{"formula": "cubic gallium phosphide GaP", "sg": "F-43m", "case": "S_P at the P core of the Lomer edge dislocation, Burgers vector 1/2⟨110⟩, line along ⟨110⟩, glide plane (001), core structure: 5/7 ring, one defect per 15.4 Å of line", "xc": "r2SCAN", "remark": "the crystal between the cell's cores is strongly sheared", "nearest-neighbor distance of S in bulk, q = +1 [Å]": 2.45, "net charge on the sulfur atom from Löwdin population analysis, for the bulk defect with total charge +1 [e]": -0.10}